transition-state theory on r2SCAN+rVV10 run on Si(100)(2×1)-F, one F atop each dimer atom, etch step F2(g) → F (on a further Si and a further Si) + F (on a further Si), with the surface's Si-Si parted (the first reaction of F2 near the Ge-Si back bond of (*Si)GeF3; once the site has reacted with 2 F2; Ge in place of the reacting Si atom), 1.18 nm² cell (remark: this method missed its lab check on barriers; another bond may react more easily; the saddle may be that of another motion) finished: log10 of the rate of passing over the activation barrier in s⁻¹ per available site, gas reactant at 1 Torr, 25 °C = 4.7, log10 of the rate of passing over the activation barrier in s⁻¹ per available site, gas reactant at 1 Torr, 250 °C = 4.1, log10 of the rate of passing over the activation barrier in s⁻¹ per available site, gas reactant at 1 Torr, 600 °C = 3.9, log10 k (k in s⁻¹) at 25 °C, starting from the adsorbed state = 11.4, log10 k (k in s⁻¹) at 250 °C, starting from the adsorbed state = 11.7
transition-state theory on rev-vdW-DF2//r2SCAN+rVV10 run on clean GaAs(001)-c(4×4)α, reaction Al(CH3)3(g) → Al(CH3)2* + CH3* (dissociative adsorption; Al(CH3)2 goes to the As atom and CH3 to the Ga atom) at the two atoms of one dimer (bare Ga and bare As), the dimer is the middle one of its block, 1.28 nm² cell (remark: r2SCAN+rVV10 missed its lab check on barriers) finished: log10 of the gas-surface reaction rate in s⁻¹ per free site at a reactant gas pressure of 1 Torr and 400 °C = 3.7, log10 of the gas-surface reaction rate in s⁻¹ per free site at a reactant gas pressure of 1 Torr and 550 °C = 3.0, log10 of the gas-surface reaction rate in s⁻¹ per free site at a reactant gas pressure of 1 Torr and 700 °C = 2.5
transition-state theory on RPBE//r2SCAN+rVV10 run on clean silicon (001) surface with a 2×1 reconstruction, reaction C2H4(g) → C2H4* (addition to dangling bonds; one C atom bonds to each site) at neighbouring atoms of two dimers in one row (bare Ge and bare Ge), 2.36 nm² cell (remark: r2SCAN+rVV10 missed its lab check on barriers; a state with two lone dangling bonds may have a lower, spin-polarized form) finished: log10 of the gas-surface reaction rate in s⁻¹ per free site at a reactant gas pressure of 1 Torr and 400 °C = 0.4, log10 of the gas-surface reaction rate in s⁻¹ per free site at a reactant gas pressure of 1 Torr and 600 °C = 0.8, log10 of the gas-surface reaction rate in s⁻¹ per free site at a reactant gas pressure of 1 Torr and 800 °C = 1.1, log10 of the gas-surface reaction rate in s⁻¹ per free site at a reactant gas pressure of 1 Torr and 1000 °C = 1.3
transition-state theory on rev-vdW-DF2//r2SCAN+rVV10 run on clean Re(0001) slab, etch step CH3Cl(g) → CH3 (on 3 Re) + Cl (on 3 Re) (CH3Cl breaking its C-Cl bond), 1.05 nm² cell (remark: not checked against measurements; its electronic state is in doubt) finished: log10 of the rate of passing over the activation barrier in s⁻¹ per available site, gas reactant at 1 Torr, 250 °C = 4.4, log10 of the rate of passing over the activation barrier in s⁻¹ per available site, gas reactant at 1 Torr, 600 °C = 4.2, log10 k (k in s⁻¹) at 25 °C, starting from the adsorbed state = 6.6, log10 k (k in s⁻¹) at 250 °C, starting from the adsorbed state = 9.5, log10 k (k in s⁻¹) at 600 °C, starting from the adsorbed state = 11.2
transition-state theory on rev-vdW-DF2//r2SCAN+rVV10 run on α-cristobalite SiO2(101) surface with a single-silanol density of 4.9 nm⁻², reaction Mo(CO)6 → Mo(CO)5* + CO (neutral ligand's displacement), 1.63 nm² cell (remark: not checked against measurements) finished: log10 of the gas-surface reaction rate in s⁻¹ per free site at a reactant gas pressure of 1 Torr and 100 °C = -12.0, log10 of the gas-surface reaction rate in s⁻¹ per free site at a reactant gas pressure of 1 Torr and 200 °C = -9.2, log10 of the gas-surface reaction rate in s⁻¹ per free site at a reactant gas pressure of 1 Torr and 300 °C = -7.4, log10 of the gas-surface reaction rate in s⁻¹ per free site at a reactant gas pressure of 1 Torr and 400 °C = -6.1, log10 k (s⁻¹) for barrier crossing from the adsorbed state, 100 °C = -5.0, log10 k (s⁻¹) for barrier crossing from the adsorbed state, 200 °C = -1.3
transition-state theory on RPBE//r2SCAN+rVV10 run on β-Si3N4(0001) with NH2 and NH coverages of 6.0 and 6.0 nm⁻², etch step (*N)2(*NH)SiF + HF(g) → (*N)2SiF2···*NH2 (HF adding across the Si-N back bond (to *NH); biaxially strained by -2%), 1.44 nm² cell (remark: r2SCAN+rVV10 missed its lab check on barriers; a lower path may exist) finished: log₁₀[r(1 Torr, 25 °C)/s⁻¹] for reaction from the gas phase (r per free site) = -21.2, log₁₀[r(1 Torr, 250 °C)/s⁻¹] for reaction from the gas phase (r per free site) = -11.1, log₁₀[r(1 Torr, 600 °C)/s⁻¹] for reaction from the gas phase (r per free site) = -5.7, log₁₀ of the surface reaction rate constant k (s⁻¹) from the adsorbed state at 25 °C = -14.8, log₁₀ of the surface reaction rate constant k (s⁻¹) from the adsorbed state at 250 °C = -3.4
transition-state theory on HSE06-D3(BJ)//r2SCAN+rVV10 with a ωB97M-V cluster correction run on dimerized Ge(100)-(2×1) with one terminal Ge-H bond per dimer atom, etch step (*Ge)2GeF2 + H2O(g) → (*Ge)GeF2(OH) + *GeH (H2O breaking the Ge-Ge back bond; once the site has reacted with 1 HF), 1.28 nm² cell (remark: r2SCAN+rVV10 missed its lab check on barriers) finished: log₁₀[r(1 Torr, 25 °C)/s⁻¹] for reaction from the gas phase (r per free site) = -20.2, log₁₀[r(1 Torr, 250 °C)/s⁻¹] for reaction from the gas phase (r per free site) = -10.4, log₁₀[r(1 Torr, 600 °C)/s⁻¹] for reaction from the gas phase (r per free site) = -5.1, log₁₀ of the surface reaction rate constant k (s⁻¹) from the adsorbed state at 25 °C = -16.1, log₁₀ of the surface reaction rate constant k (s⁻¹) from the adsorbed state at 250 °C = -4.3, log₁₀ of the surface reaction rate constant k (s⁻¹) from the adsorbed state at 600 °C = 2.0
transition-state theory on RPBE//r2SCAN+rVV10 run on otherwise H-covered 4H-SiC(11-20), reaction SiF4(g) → SiF3* + F* (dissociative adsorption; SiF3 goes to the C atom and F to the Si atom) at two bonded surface atoms (bare Si and bare C), 1.07 nm² cell (remark: r2SCAN+rVV10 missed its lab check on barriers) finished: log10 of the gas-surface reaction rate in s⁻¹ per free site at a reactant gas pressure of 1 Torr and 1100 °C = -0.3, log10 of the gas-surface reaction rate in s⁻¹ per free site at a reactant gas pressure of 1 Torr and 1350 °C = 0.2, log10 of the gas-surface reaction rate in s⁻¹ per free site at a reactant gas pressure of 1 Torr and 1600 °C = 0.5